Task: estimate the r2SCAN+rVV10 result for tin-119 Mössbauer spectra of GeSe$_{6}$Sn$_{5}$ (No. 12).
Answer: site-averaged isomer shift δ$_{IS}$ (CaSnO$_{3}$ or SnO$_{2}$ reference) 3.67 mm/s

Q: What does r2SCAN+rVV10 give for the 119Sn Mössbauer spectrum of MgSn5Br12 (C2/m)?
A: The site-averaged isomer shift δ$_{IS}$ (CaSnO$_{3}$ or SnO$_{2}$ reference) is 4.27 mm/s.

Task: estimate the DFT-r2SCAN result for tin-119 Mössbauer spectra of BaLaSn$_{3}$ (No. 63).
Answer: site-averaged isomer shift δ$_{IS}$ (CaSnO$_{3}$ or SnO$_{2}$ reference) 2.16 mm/s

Q: What does DFT-r2SCAN give for tin-119 Mössbauer spectra of Ba$_{2}$MgPt$_{4}$Sn$_{3}$ (No. 115)?
A: The site-averaged isomer shift δ$_{IS}$ (CaSnO$_{3}$ or SnO$_{2}$ reference) is 1.75 mm/s.

Q: What does DFT-r2SCAN give for tin-119 Mössbauer spectra of ScSn$_{4}$Ti$_{6}$ (No. 166)?
A: The site-averaged isomer shift δ$_{IS}$ (CaSnO$_{3}$ or SnO$_{2}$ reference) is 1.70 mm/s.

Q: What does DFT-r2SCAN give for the 119Sn Mössbauer spectrum of Mg2Sn3O8 (C2/m)?
A: The site-averaged isomer shift δ$_{IS}$ (CaSnO$_{3}$ or SnO$_{2}$ reference) is 0.21 mm/s.

Task: estimate the DFT-r2SCAN result for the 119Sn Mössbauer spectrum of La4RhSn8 (Pmm2).
Answer: site-averaged isomer shift δ$_{IS}$ (CaSnO$_{3}$ or SnO$_{2}$ reference) 2.12 mm/s

Q: What does DFT-r2SCAN give for tin-119 Mössbauer spectra of BaIn$_{2}$Sn$_{4}$ (No. 65)?
A: The site-averaged isomer shift δ$_{IS}$ (CaSnO$_{3}$ or SnO$_{2}$ reference) is 2.43 mm/s.

Task: estimate the DFT-r2SCAN result for the 119Sn Mössbauer spectrum of Ca2Rh3Sn5 (Cmc21).
Answer: site-averaged isomer shift δ$_{IS}$ (CaSnO$_{3}$ or SnO$_{2}$ reference) 1.89 mm/s

Task: estimate the DFT-r2SCAN result for tin-119 Mössbauer spectra of RhSn$_{5}$Sr (No. 123).
Answer: site-averaged isomer shift δ$_{IS}$ (CaSnO$_{3}$ or SnO$_{2}$ reference) 2.38 mm/s

Q: What does DFT-r2SCAN give for tin-119 Mössbauer spectra of InLa$_{2}$Sn$_{5}$ (No. 55)?
A: The site-averaged isomer shift δ$_{IS}$ (CaSnO$_{3}$ or SnO$_{2}$ reference) is 2.46 mm/s.

Task: estimate the DFT-r2SCAN result for the 119Sn Mössbauer spectrum of CaPt2Sn4 (Pnma).
Answer: site-averaged isomer shift δ$_{IS}$ (CaSnO$_{3}$ or SnO$_{2}$ reference) 2.11 mm/s

Task: estimate the DFT-r2SCAN result for tin-119 Mössbauer spectra of CoLa$_{3}$Sn$_{3}$ (No. 12).
Answer: site-averaged isomer shift δ$_{IS}$ (CaSnO$_{3}$ or SnO$_{2}$ reference) 1.90 mm/s

Q: What does DFT-r2SCAN give for tin-119 Mössbauer spectra of Ca$_{3}$N$_{2}$Sn$_{3}$Sr$_{4}$ (No. 65)?
A: The site-averaged isomer shift δ$_{IS}$ (CaSnO$_{3}$ or SnO$_{2}$ reference) is 1.97 mm/s.

Q: What does DFT-r2SCAN give for the 119Sn Mössbauer spectrum of Y5Sn11 (Immm)?
A: The site-averaged isomer shift δ$_{IS}$ (CaSnO$_{3}$ or SnO$_{2}$ reference) is 2.23 mm/s.

Task: estimate the DFT-r2SCAN result for tin-119 Mössbauer spectra of Pt$_{2}$SnY$_{6}$ (No. 71).
Answer: site-averaged isomer shift δ$_{IS}$ (CaSnO$_{3}$ or SnO$_{2}$ reference) 1.81 mm/s

Task: estimate the DFT-r2SCAN result for tin-119 Mössbauer spectra of Sn$_{4}$V$_{6}$Y (No. 166).
Answer: site-averaged isomer shift δ$_{IS}$ (CaSnO$_{3}$ or SnO$_{2}$ reference) 1.67 mm/s

Task: estimate the r2SCAN+rVV10 result for the 119Sn Mössbauer spectrum of SrSnBi (Cm).
Answer: site-averaged isomer shift δ$_{IS}$ (CaSnO$_{3}$ or SnO$_{2}$ reference) 2.30 mm/s

Task: estimate the DFT-r2SCAN result for tin-119 Mössbauer spectra of GaLa$_{2}$Pt$_{4}$Sn$_{3}$ (No. 115).
Answer: site-averaged isomer shift δ$_{IS}$ (CaSnO$_{3}$ or SnO$_{2}$ reference) 1.57 mm/s

Task: estimate the DFT-r2SCAN result for tin-119 Mössbauer spectra of In$_{6}$Mg$_{3}$Sn$_{2}$ (No. 1).
Answer: site-averaged isomer shift δ$_{IS}$ (CaSnO$_{3}$ or SnO$_{2}$ reference) 2.52 mm/s

Q: What does r2SCAN+rVV10 give for the 119Sn Mössbauer spectrum of Sn(PF6)F (P1)?
A: The site-averaged isomer shift δ$_{IS}$ (CaSnO$_{3}$ or SnO$_{2}$ reference) is 4.20 mm/s.

Q: What does DFT-r2SCAN give for tin-119 Mössbauer spectra of La$_{3}$NiSn$_{2}$ (No. 62)?
A: The site-averaged isomer shift δ$_{IS}$ (CaSnO$_{3}$ or SnO$_{2}$ reference) is 1.84 mm/s.

Task: estimate the r2SCAN+rVV10 result for tin-119 Mössbauer spectra of ordered Cd$_{0.5}$Zn$_{0.5}$SnAs$_{2}$ (No. 82).
Answer: site-averaged isomer shift δ$_{IS}$ (CaSnO$_{3}$ or SnO$_{2}$ reference) 1.80 mm/s

Task: estimate the DFT-r2SCAN result for tin-119 Mössbauer spectra of Ag$_{4}$Sn$_{4}$Y$_{3}$ (No. 71).
Answer: site-averaged isomer shift δ$_{IS}$ (CaSnO$_{3}$ or SnO$_{2}$ reference) 1.71 mm/s

Task: estimate the DFT-r2SCAN result for the 119Sn Mössbauer spectrum of Rb3ZnSn4 (Pmmn).
Answer: site-averaged isomer shift δ$_{IS}$ (CaSnO$_{3}$ or SnO$_{2}$ reference) 2.33 mm/s

Task: estimate the DFT-r2SCAN result for tin-119 Mössbauer spectra of Pt$_{4}$Sc$_{3}$Sn$_{4}$ (No. 71).
Answer: site-averaged isomer shift δ$_{IS}$ (CaSnO$_{3}$ or SnO$_{2}$ reference) 1.51 mm/s

Q: What does r2SCAN+rVV10 give for tin-119 Mössbauer spectra of F$_{16}$GeSn$_{6}$ (No. 15)?
A: The site-averaged isomer shift δ$_{IS}$ (CaSnO$_{3}$ or SnO$_{2}$ reference) is 3.71 mm/s.

Q: What does DFT-r2SCAN give for tin-119 Mössbauer spectra of LaSn$_{6}$Y (No. 123)?
A: The site-averaged isomer shift δ$_{IS}$ (CaSnO$_{3}$ or SnO$_{2}$ reference) is 2.48 mm/s.

Q: What does DFT-r2SCAN give for tin-119 Mössbauer spectra of La$_{4}$Si$_{2}$Sn$_{5}$ (No. 10)?
A: The site-averaged isomer shift δ$_{IS}$ (CaSnO$_{3}$ or SnO$_{2}$ reference) is 2.20 mm/s.

Task: estimate the DFT-r2SCAN result for tin-119 Mössbauer spectra of CuS$_{3}$SeSn$_{2}$ (No. 166).
Answer: site-averaged isomer shift δ$_{IS}$ (CaSnO$_{3}$ or SnO$_{2}$ reference) 2.13 mm/s

Q: What does r2SCAN+rVV10 give for tin-119 Mössbauer spectra of ordered SnTe$_{0.2}$S$_{0.8}$ (No. 12)?
A: The site-averaged isomer shift δ$_{IS}$ (CaSnO$_{3}$ or SnO$_{2}$ reference) is 3.68 mm/s.

Task: estimate the DFT-r2SCAN result for tin-119 Mössbauer spectra of Ag$_{2}$In$_{8}$Sn$_{3}$ (No. 12).
Answer: site-averaged isomer shift δ$_{IS}$ (CaSnO$_{3}$ or SnO$_{2}$ reference) 2.60 mm/s